Mg2ZnAl6 (space group C2/m) was studied in PET-MAD-S 1.6 (machine-learned potential), where its G_VRH equals 11.23 GPa, its Young's modulus (Voigt–Reuss–Hill average) equals 31.84 GPa, its VRH Poisson's ratio equals 0.418, its polycrystalline longitudinal sound velocity equals 5.311 km s⁻¹, its transverse sound velocity vt of the polycrystalline aggregate equals 1.997 km s⁻¹ and its Debye temperature from elastic constants equals 257.1 K.